Simulation summary

crystal & symmetry & functional & result \\
\hline
NaLiMg2I6 & Cm & DFT (PBEsol) & incompressibility 14 GPa \\
triclinic SnPbGe$_2$Si$_8$ & P1, No. 1 & PET-OMat-S (machine-learned potential) & shear modulus (VRH average) 42.73 GPa; modulus of elasticity (Hill average) 105.8 GPa; max. Γ phonon freq. (computed cell) 484.8 cm⁻¹; mixing enthalpy with respect to Cm SnGeSi$_4$ and Cm PbGeSi$_4$ 0.920 meV/atom; isotropic Poisson ratio (VRH) 0.238; longitudinal sound velocity v$_l$ (polycrystalline) 5.499 km/s \\